monoclinic ZnGd2O4 (C2/m, monoclinic) was studied in hybrid DFT (HSE06), where its computed width of the largest electronic gap close to EF equals 4.465 eV, its computed E_gap (HOMO-LUMO) equals 4.465 eV and its largest local magnetic moment (spin contribution) equals 6.927 Bohr magnetons.
Within AM05, Pb substituting for In in MnPd6In (P4/mmm) (1 in 4) is found to have a D(E) averaged from about 0.4 eV below to about 0.4 eV above EF of 0.834 states/eV per atom, a DOS spin polarization near EF of 7.48 %, a cell spin magnetic moment of 16.91 Bohr magnetons and a largest local magnetic moment (spin contribution) of 3.786 Bohr magnetons.
Within DFT (r2SCAN), orthorhombic GaIn3Te4 (Cmmm, orthorhombic) is found to have a D(E) averaged from about 0.4 eV below to about 0.4 eV above EF of 0.411 states/eV per atom.
monoclinic Pt3S2Se2Te2 (Cm, monoclinic) was studied in optB88-vdW, where its D(E) averaged from about 0.4 eV below to about 0.4 eV above EF equals 0.278 states/eV per atom.